First-principles data

When BaLaAs2Se6 (P21/c) is calculated with r2SCAN+rVV10 shifted to the HSE06 gap, the long-wavelength refractive index is 2.97, the ε_∞ is 8.79, the optical constant n at 589 nm is 3.55, the birefringence Δn at long wavelengths is 0.319, the optical birefringence at 589 nm is 0.674 and the direct absorption edge (α = 1 μm⁻¹) is 2.14 eV.
When monoclinic AgSb₂ (P2₁/c) is calculated with r2SCAN+rVV10 shifted to the HSE06 gap, the long-wavelength refractive index is 4.28, the ε_∞ is 18.3, the optical constant n at 589 nm is 4.59, the birefringence Δn at long wavelengths is 0.342, the optical birefringence at 589 nm is 0.738 and the direct absorption edge (α = 1 μm⁻¹) is 1.04 eV.
We ran r2SCAN shifted to the HSE06 gap on monoclinic ordered AuAlSe₀.₅S₁.₅ (C2) and found that its long-wavelength refractive index is 2.53, its ε_∞ is 6.42, its optical constant n at 589 nm is 2.69, its birefringence Δn at long wavelengths is 0.061, its optical birefringence at 589 nm is 0.073 and its Abbe number V_d is 12.
When monoclinic lanthanum orthoantimonate (P2₁/c) is calculated with r2SCAN shifted to the HSE06 gap, the long-wavelength refractive index is 1.97, the ε_∞ is 3.89, the optical constant n at 589 nm is 2.01, the birefringence Δn at long wavelengths is 0.044, the optical birefringence at 589 nm is 0.044 and the Abbe number V_d is 36.
We ran r2SCAN shifted to the HSE06 gap on orthorhombic NpIn₂TlO₈ (Cmmm) and found that its long-wavelength refractive index is 2.22, its ε_∞ is 4.91, its optical constant n at 589 nm is 2.32, its birefringence Δn at long wavelengths is 0.179, its optical birefringence at 589 nm is 0.212 and its direct absorption edge (α = 1 μm⁻¹) is 2.90 eV.
We ran r2SCAN+rVV10 shifted to the HSE06 gap on orthorhombic Bi₂GaK₃ (Ibam) and found that its long-wavelength refractive index is 3.20, its ε_∞ is 10.2, its optical constant n at 589 nm is 3.33, its birefringence Δn at long wavelengths is 0.288, its optical birefringence at 589 nm is 0.937 and its direct absorption edge (α = 1 μm⁻¹) is 0.75 eV.
We ran r2SCAN+rVV10 shifted to the HSE06 gap on trigonal Sn₂SrCs₃Br₉ (P3̄m1) and found that its long-wavelength refractive index is 1.99, its ε_∞ is 3.96, its optical constant n at 589 nm is 2.14, its birefringence Δn at long wavelengths is 0.009, its optical birefringence at 589 nm is 0.015 and its direct absorption edge (α = 1 μm⁻¹) is 2.69 eV.
We ran r2SCAN+U shifted to the HSE06 gap on tetragonal TiNiZnO₄ (P4₁22) and found that its long-wavelength refractive index is 2.12, its ε_∞ is 4.51, its optical constant n at 589 nm is 2.19, its birefringence Δn at long wavelengths is 0.011, its optical birefringence at 589 nm is 0.012 and its Abbe number V_d is 23.
We ran r2SCAN+U shifted to the HSE06 gap on trigonal ZrFe₂Ba₃O₈ (P3̄m1) and found that its long-wavelength refractive index is 1.98, its ε_∞ is 3.92, its optical constant n at 589 nm is 2.03, its birefringence Δn at long wavelengths is 0.130, its optical birefringence at 589 nm is 0.145 and its Abbe number V_d is 26.
When orthorhombic InPbI₂Cl (Cmcm) is calculated with r2SCAN+rVV10 shifted to the HSE06 gap, the long-wavelength refractive index is 2.47, the ε_∞ is 6.11, the optical constant n at 589 nm is 2.70, the birefringence Δn at long wavelengths is 0.199, the optical birefringence at 589 nm is 0.280 and the Abbe number V_d is 7.8.
When monoclinic MnCaF₅ (C2/c) is calculated with r2SCAN+U shifted to the HSE06 gap, the long-wavelength refractive index is 1.47, the ε_∞ is 2.17, the optical constant n at 589 nm is 1.49, the birefringence Δn at long wavelengths is 0.081, the optical birefringence at 589 nm is 0.085 and the Abbe number V_d is 53.
We ran r2SCAN shifted to the HSE06 gap on orthorhombic Ba₂LiGe₃ (Fddd) and found that its long-wavelength refractive index is 4.87, its ε_∞ is 23.7, its optical constant n at 589 nm is 3.43, its birefringence Δn at long wavelengths is 1.740, its optical birefringence at 589 nm is 0.166 and its direct absorption edge (α = 1 μm⁻¹) is 0.28 eV.